Compound  Case  Theory  Remark  Result
an extra S atom in amorphous Ru50Ta50  mean over cells, without zero-point energy  r²SCAN  not checked against measurements; the chain of hops may not join up in DFT; for H in metallic glasses such barriers are mostly above the measured ones; a learned potential made the glass  activation energy of permeation (per atom, from triplet S2 gas) 0.48 eV; activation energy of diffusion 2.40 eV
additional He atom in a-Ta36Si14N50  in one cell, at the highest saddle of the easiest endless path, with nearby atoms Ta 1.88, N 1.96, N 1.97, N 1.99, N 2.16, Ta 2.29, Ta 2.41 Å away, without zero-point energy  RPBE on rescaled r2SCAN geometries  not checked against measurements; a cell of the glass isn't fully settled; the settled glass's own saddles weren't calculated, which makes the barrier unsure; for H in metallic glasses such barriers are mostly above the measured ones; a learned potential made the glass  activation energy of permeation (per atom, from He gas) 3.64 eV; activation energy of diffusion 2.88 eV
additional F atom in a-W64B20N16  in one cell, at the highest saddle of the easiest endless path, with nearby atoms W 2.02, W 2.07, W 2.31, W 2.41 Å away, without zero-point energy  PBEsol on rescaled r2SCAN geometries  not checked against measurements; a cell of the glass isn't fully settled; the settled glass's own saddles weren't calculated, which makes the barrier unsure; an unconverged hop may be higher; for H in metallic glasses such barriers are mostly above the measured ones; a learned potential made the glass  activation energy of permeation (per atom, from F2 gas) 0.88 eV
additional N atom in a-Ta50C25N25  mean over cells, without zero-point energy  PBEsol on rescaled r2SCAN geometries  not checked against measurements; a cell of the glass isn't fully settled; the settled glass's own saddles weren't calculated, which makes the barrier unsure; leaves out a cell with no converged saddle; exchange with the host's own atoms wasn't searched, and may be easier; for H in metallic glasses such barriers are mostly above the measured ones; a learned potential made the glass  activation energy of permeation (per atom, from N2 gas) 1.17 eV
additional B atom in a-TiN  in one cell, at the highest saddle of the easiest endless path, with nearby atoms N 1.37, Ti 2.05, Ti 2.07, Ti 2.14 Å away, without zero-point energy  r²SCAN  not checked against measurements; for H in metallic glasses such barriers are mostly above the measured ones; a learned potential made the glass  activation energy of permeation (per atom, from α-rhombohedral B) 2.56 eV; activation energy of diffusion 2.94 eV
additional H atom in a-W4N  in one cell, at the highest saddle of the easiest endless path, with nearby atoms W 1.85, W 1.87, W 1.88 Å away, without zero-point energy  RPBE on rescaled r2SCAN geometries  not checked against measurements; for H in metallic glasses such barriers are mostly above the measured ones; a learned potential made the glass  activation energy of permeation (per atom, from H2 gas) 0.69 eV; activation energy of diffusion 0.79 eV
additional H atom in a-Ru72B28  in one cell, at the highest saddle of the easiest endless path, with nearby atoms Ru 1.69, Ru 1.70, Ru 1.78 Å away, without zero-point energy  r²SCAN  this method missed its lab check on diffusion barriers; for H in metallic glasses such barriers are mostly above the measured ones; a learned potential made the glass  activation energy of permeation (per atom, from H2 gas) 0.73 eV; activation energy of diffusion 0.82 eV
additional N atom in a-Ru72B28  mean over cells, without zero-point energy  RPBE on rescaled r2SCAN geometries  not checked against measurements; an unconverged hop may be higher; for H in metallic glasses such barriers are mostly above the measured ones; a learned potential made the glass  activation energy of permeation (per atom, from N2 gas) 2.21 eV